{"formula": "Sn2Nb", "sg": "I4/mmm, tetragonal", "xc": "DFT (LDA)", "remark": "doubtful: it includes the strain energy of another functional's geometry", "formation energy [eV per atom]": -0.17}
{"formula": "La3AuAl3Si2", "sg": "P-62m", "xc": "DFT-HSE06", "remark": "doubtful: it includes the strain energy of another functional's geometry", "formation energy [eV per atom]": -0.70}
{"formula": "LaNiGa3", "sg": "I-4m2", "xc": "DFT-r2SCAN", "formation energy [eV per atom]": -0.60}
{"formula": "AuPd2Zr2", "sg": "Cmcm, orthorhombic", "xc": "DFT-PBEsol", "formation energy [eV per atom]": -0.70}
{"formula": "LaP2", "sg": "Cc, monoclinic", "xc": "DFT-r2SCAN", "formation energy [eV per atom]": -1.28}
{"formula": "MgHf5N6", "sg": "C2/m", "xc": "DFT-r2SCAN", "formation energy [eV per atom]": -1.93}
{"formula": "In2Sc6O", "sg": "Fm-3m, cubic", "xc": "DFT (LDA)", "remark": "doubtful: it includes the strain energy of another functional's geometry", "formation energy [eV per atom]": -1.10}
{"formula": "GaCuBe2Se4", "sg": "I-42m, tetragonal", "xc": "DFT-PBEsol", "formation energy [eV per atom]": -0.61}
{"formula": "In2Zr6N", "sg": "Fm-3m, cubic", "xc": "DFT-PBEsol", "formation energy [eV per atom]": -0.64}
{"formula": "Ni2ZnBa3O6", "sg": "C2, monoclinic", "xc": "DFT-HSE06", "formation energy [eV per atom]": -2.03}
{"formula": "Sc5Ni4Zn", "sg": "P4/mmm", "xc": "DFT-r2SCAN", "formation energy [eV per atom]": -0.47}
{"formula": "Ni4Ru", "sg": "Immm, orthorhombic", "xc": "DFT-r2SCAN", "formation energy [eV per atom]": 0.12}
{"formula": "Sc2S3", "sg": "P-3m1", "case": "sheet, 1 layer", "xc": "rev-vdW-DF2", "formation energy [eV per atom]": -1.99}
{"formula": "InKBr3", "sg": "R3, rhombohedral", "xc": "SCAN+rVV10", "remark": "doubtful: it includes the strain energy of another functional's geometry", "formation energy [eV per atom]": -1.47}
{"formula": "CdSr2O3", "sg": "Immm, orthorhombic", "xc": "DFT-HSE06", "formation energy [eV per atom]": -2.18}
{"formula": "Ga2AgNaTe4", "sg": "I-42m, tetragonal", "xc": "PET-OMat-S+D3(BJ) (machine-learned potential)", "formation energy [eV per atom]": -0.32}
{"formula": "Cd3PbSe2TeS", "sg": "Fmm2, orthorhombic", "xc": "DFT-r2SCAN", "formation energy [eV per atom]": -0.61}
{"formula": "Ti2ZrNbAs2", "sg": "Cmcm, orthorhombic", "xc": "DFT-HSE06", "formation energy [eV per atom]": -0.95}
{"formula": "Rh2Mn2Ba2As3P", "sg": "C2, monoclinic", "xc": "DFT-r2SCAN", "remark": "doubtful: it includes the strain energy of another functional's geometry", "formation energy [eV per atom]": -0.75}
{"formula": "Ga2In6TeSe7", "sg": "Cm, monoclinic", "xc": "r2SCAN+D3(BJ)", "formation energy [eV per atom]": -0.63}
{"formula": "ScBiS2", "sg": "C2/c", "xc": "vdW-DF-C09", "formation energy [eV per atom]": -1.47}
{"formula": "Sc2HfIr3", "sg": "P4/mmm", "xc": "DFT-r2SCAN", "formation energy [eV per atom]": -1.11}
{"formula": "In6CuCo2Ni6", "sg": "R-3, rhombohedral", "xc": "DFT-r2SCAN", "formation energy [eV per atom]": -0.04}
{"formula": "MoRh4", "sg": "I4/m", "xc": "DFT-HSE06", "remark": "doubtful: it includes the strain energy of another functional's geometry", "formation energy [eV per atom]": -0.17}
{"formula": "Ca2NF", "sg": "Fd-3m, cubic", "xc": "PBEsol+D3(BJ)", "remark": "doubtful: it includes the strain energy of another functional's geometry", "formation energy [eV per atom]": -2.43}
{"formula": "BaCuSbSe3", "sg": "P21/m", "xc": "DFT (LDA)", "remark": "doubtful: it includes the strain energy of another functional's geometry", "formation energy [eV per atom]": -0.83}
{"formula": "Ni6PdCo3", "sg": "P21/m, monoclinic", "xc": "N12", "remark": "doubtful: it includes the strain energy of another functional's geometry", "formation energy [eV per atom]": 0.02}
{"formula": "Ga2SeTe2", "sg": "Cc, monoclinic", "xc": "DFT-PBEsol", "formation energy [eV per atom]": -0.36}
{"formula": "Fe4Ni3Pt", "sg": "I4/mmm", "xc": "MACE-MPA-0 (machine-learned potential)", "formation energy [eV per atom]": -0.09}
{"formula": "W6NbTa", "sg": "Imm2, orthorhombic", "xc": "BEEF-vdW", "remark": "doubtful: it includes the strain energy of another functional's geometry", "formation energy [eV per atom]": -0.07}
{"formula": "Bi2LiK2Rb2Cs", "sg": "R-3m, rhombohedral", "xc": "mBEEF", "formation energy [eV per atom]": -0.44}
{"formula": "Mg2BaO3", "sg": "Immm, orthorhombic", "xc": "DFT-HSE06", "formation energy [eV per atom]": -2.67}